Calculated properties

When hole carriers in TaSe3 in P2_1/m is calculated with HSE06 + spin-orbit coupling, the Seebeck coefficient at 900 K (doping 1e+18 per cm³) is 2 μV/K, the Seebeck coefficient at 900 K (doping 1e+19 per cm³) is 5 μV/K, the Seebeck coefficient at 900 K (doping 1e+20 per cm³) is 27 μV/K and the Seebeck coefficient at 900 K (doping 1e+21 per cm³) is 72 μV/K.
When cubic perovskite CuLaO3 is calculated with r2SCAN (remark: has imaginary modes; may be too low, without LO-TO splitting), the highest phonon frequency is 658 cm-1.
When electrons as charge carriers in Pt2CuS4 in P2/m is calculated with HSE06 + spin-orbit coupling, the highest power factor over relaxation time (300 K) is 13 ×10¹⁰ W/(m K² s), the highest power factor over relaxation time (600 K) is 40 ×10¹⁰ W/(m K² s) and the highest power factor over relaxation time (900 K) is 67 ×10¹⁰ W/(m K² s).
When hole carriers in T-TaYO4 is calculated with HSE06 + spin-orbit coupling, the Seebeck coefficient at 900 K (doping 1e+18 per cm³) is 840 μV/K, the Seebeck coefficient at 900 K (doping 1e+19 per cm³) is 641 μV/K, the Seebeck coefficient at 900 K (doping 1e+20 per cm³) is 443 μV/K and the Seebeck coefficient at 900 K (doping 1e+21 per cm³) is 245 μV/K.
We ran r2SCAN on ZrCe2Ca3N6 in C2/m (at 300 kelvin) and found that its frequency below which heat is carried in 100 nm grains (50%) is 92 cm-1 and its frequency below which heat is carried in 100 nm grains (90%) is 247 cm-1.
We ran r²SCAN + spin-orbit coupling on CoTiP in Pnma (remark: The undoped crystal's own electrons and holes change the coefficient by 10 μV/K or more up to 10²¹ per cm³ at 300 K, up to 10²¹ at 600 K and up to 10²¹ at 900 K, and the second set's often at heavier doping and lower temperature too. Those values, of which some even have their sign reversed, hang on the overlap, and on giving electrons and holes the same relaxation time. r2SCAN can close a real gap. HSE06 gives these bands no gap) and found that its undoped conductivity over relaxation time (c, 300 K) is 23 ×10¹⁸ per Ω m s, its undoped conductivity over relaxation time (c, 600 K) is 32 ×10¹⁸ per Ω m s and its undoped conductivity over relaxation time (c, 900 K) is 39 ×10¹⁸ per Ω m s.
When ErPd3S4 in Pm-3n is calculated with r2SCAN, the resistivity at 300 K is 97.0 μΩ cm.
We ran HSE06 on HoBi2O4Br in P4/mmm and found that its electronic permittivity is 5.13, its refractive index is 2.26, its birefringence is 0.154, its reflectance below the gap is 0.150 and its electronic polarisability is 19.1 Å³ per formula unit.
When hole carriers in SnTe in Pnma is calculated with HSE06 + spin-orbit coupling, the highest power factor over relaxation time (300 K) is 5.0 ×10¹⁰ W/(m K² s), the highest power factor over relaxation time (600 K) is 14 ×10¹⁰ W/(m K² s) and the highest power factor over relaxation time (900 K) is 23 ×10¹⁰ W/(m K² s).
When Ag2GeSe2S in Cmc2_1 is calculated with r²SCAN and r²SCAN+rVV10, the largest Pockels coefficient is 8.02 pm/V, the largest n3r is 223 pm/V and the largest n3r over the permittivity along the field is 16.9 pm/V.
When Aurivillius-phase SrBi2Ta2O9 in Cmc21 is calculated with r2SCAN, the elastic constant (C11) is 125 GPa, the elastic constant (C12) is 48.4 GPa, the elastic constant (C13) is 26.1 GPa, the elastic constant (C22) is 238 GPa, the elastic constant (C23) is 58.6 GPa and the elastic constant (C33) is 210 GPa.
When Bi2Ni4Zr3Sb2 in I-42m is calculated with HSE06 + spin-orbit coupling, the undoped conductivity over relaxation time (a, 300 K) is 3e-05 ×10¹⁸ per Ω m s, the undoped conductivity over relaxation time (a, 600 K) is 0.027 ×10¹⁸ per Ω m s, the undoped conductivity over relaxation time (a, 900 K) is 0.34 ×10¹⁸ per Ω m s, the undoped conductivity over relaxation time (c, 300 K) is 1.4e-05 ×10¹⁸ per Ω m s, the undoped conductivity over relaxation time (c, 600 K) is 0.016 ×10¹⁸ per Ω m s and the undoped conductivity over relaxation time (c, 900 K) is 0.23 ×10¹⁸ per Ω m s.